HSE06 hybrid DFT run on β-Y2Si2O7 (space group C2/m), Ag substituting for Y, 25% Ag finished: calculated widest gap near the Fermi level = 3.819 eV, calculated gap between filled and empty levels = 1.450 eV, net spin moment of the cell = 2 μB, largest spin moment on one atom = 0.858 μB
DFT (PBEsol) run on YLuS3 (space group Cmcm), neutral Lu interstitial, 30-atom cell, from the pure elements finished: formation energy = 1.6 eV